Simulation summary

| Compound | Space group | Case | Functional | Remark | Result |
|---|---|---|---|---|---|
| short-circuited metal-insulator-metal stack (metal: Mo(110), insulator: wurtzite Al₀.₆₇Sc₀.₃₃N(0001)) | - | 8 cation planes thick, ordered alloy with zigzag chains of the rarer cation, bcc Mo strained to fit the film, abrupt single-domain model, with 1 N added for each outermost cation at its top interface, polarized toward the top interface | PBEsol on r2SCAN+rVV10 geometries | not checked against measurements | change in electron barrier height at the top interface relative to the stoichiometric interface 0.59 eV |
| gaseous IrF(NH2) | - | name: amidofluoroiridium | binary-encounter-Bethe (BEB) theory on Hartree-Fock orbitals with an ωB97M-V threshold | not checked against measurements; Hartree-Fock's electronic state may differ from DFT's; a ground state's spin is unsure | total EI cross section (70 eV) 8.63 Å²; total EI cross section (100 eV) 8.71 Å²; total EI cross section (200 eV) 7.36 Å²; total EI cross section (500 eV) 4.57 Å²; total EI cross section (1000 eV) 2.84 Å² |
| 4H-SiC | - | carbon-site indium, 4H, C(h) site, charge state +2, 3 unpaired electrons, free-carrier scattering neglected, defect concentration 1×10²⁰ cm⁻³, directionally averaged | PBEsol (partly with r2SCAN force constants) + T-matrix and Boltzmann transport | the same calculation in r2SCAN missed its lab check on dopants that give free carriers; the defect's scattering is probably a little low; leaves out scattering by the defect's spin or reorientation; from a small supercell, whose images affect the defect strongly | decrease in the lattice contribution to the thermal conductivity at 300 K 68 %; Δ(1/κ) at 300 K 5.0 m K/kW |
| C | Fd3̄m | under (001)[100] shear, all other stress components relaxed | r2SCAN | past the first instability in r2SCAN | minimum phonon frequency over q-points commensurate with a small supercell at a shear strain of 31.5% (excluding acoustic modes at Γ, imaginary given as negative) 10.12 THz |
| lone Ir adatom on an Mo-doped Ir(111) surface (1/4 of top-layer sites substituted) | - | - | r2SCAN+rVV10 | not checked against measurements; the added element's arrangement is assumed | adatom migration barrier for hopping in the most favourable direction 0.814 eV |
| polycrystalline CsCl-type NiAl interconnect line with no liner | - | trench depth = 2 × width, 295 K, diffuse wall scattering, grains as long as the line is wide | r2SCAN + a Boltzmann-Landauer line model | not checked against measurements; some of the line model's inputs missed their lab checks; the grain boundaries' resistance may not be converged; the grain boundaries' resistance may depend on the cell | resistivity including size effects at 8 nm trench width 22.2 μΩ·cm; resistivity including size effects at 10 nm trench width 18.9 μΩ·cm; resistivity including size effects at 15 nm trench width 14.4 μΩ·cm; resistivity including size effects at 20 nm trench width 12.2 μΩ·cm; resistivity including size effects at 50 nm trench width 8.03 μΩ·cm |
| a-HfO₂/a-In₃GaZn₂O₈ interface with a nearby oxygen vacancy | - | 2.9 Å into the amorphous In3GaZn2O8 from interface 1, total charge +2, reaction: H in the O vacancy + H on a nearby anion → the vacancy + H2 | r2SCAN | one path at one site in one model; an end point may not be fully relaxed; more than one step, with one saddle converged; not checked against measurements | activation energy of the forward reaction 0.74 eV; back-reaction barrier, E_b,rev 0.51 eV |
| clean NiSi(010) (Pnma setting, b the shortest axis) | - | C atom (bonded to 3 H, and to Ni of the surface) of intact adsorbed InMe3, surface coverage 0.89 nm⁻² | r2SCAN ΔSCF on r2SCAN+rVV10 geometries | its lab check passed, but had no case like this; the thin slab distorts; the surface is metastable, as it has a lower form; partly dissociated, with a bond stretched by over 18%; at best metastable, as a reacted form is lower | C 1s core-electron binding energy (CEBE) from E_F on a scale anchored to one measured line 283.05 eV |
| the reaction TiCl4(g) + 7/2 [AlI3]2(g) + 13/2 H2(g) → Al3Ti(s) + 4 AlClI2(g) + 13 HI(g) | - | - | RPBE//rev-vdW-DF2 | this method missed its lab check, putting depositions too far uphill | electronic energy of reaction 13.11 eV; Δ_rG at 200 °C, p_i = 1 bar for every gas 8.01 eV; Δ_rG at 300 °C, p_i = 1 bar for every gas 7.07 eV; Δ_rG at 400 °C, p_i = 1 bar for every gas 6.15 eV |
| 2 ML of pseudomorphic Ta on Mo(110) | - | - | r2SCAN+rVV10 | the added element's arrangement is assumed | work function φ 5.20 eV |
| YCu2Ge2 | I4/mmm | r2SCAN structure | HSE06 + Boltzmann transport with a constant mean free path | the same calculation in r2SCAN missed its lab check | Hall carrier concentration n_H at 295 K (from the magnitude of the mean R_H) 2.15 ×10²² cm⁻³; Hall mobility per nm of mean free path at 295 K 1.57 cm²/Vs |
| amorphous Si₃N₄ surface with 4.3 NH₂ nm⁻² and 4.3 NH nm⁻² | - | reaction N-H* + RuCpEt(CO)2 → N-RuEt(CO)2* + CpH (RuCpEt(CO)2 = dicarbonyl(cyclopentadienyl)(ethyl)ruthenium) at a full inhibitor layer of acetic acid (bound by AcOH + NH2* → C2H3O2* + NH3; 4.3 per nm²), lateral cell area: 1.16 nm² | rev-vdW-DF2//r2SCAN+rVV10 | not checked against measurements; its edge-sharing tetrahedra may be unusually reactive; one patch of a glass that a learned potential made; the slab has a lower form | energy of the transition state with respect to the separated reactants 2.18 eV; activation barrier from the adsorbed state 2.91 eV; change in transition-state energy due to the inhibitor (inhibited − uninhibited, most favorable site on each) 1.30 eV; reaction energy to the adsorbed products, relative to the separated reactants 1.35 eV; ΔE_r for non-interacting reactants going to non-interacting products 1.56 eV |